Computed values

Compound  Space group  Case  Theory  Mean Si–O distance (defect Si to 3 O neighbours) [Å]
monoclinic HfO2  P21/c  Si on Hf's site next to Ta on Hf's site, charge +1, C1 symmetry  PBEsol at r2SCAN's lattice  1.680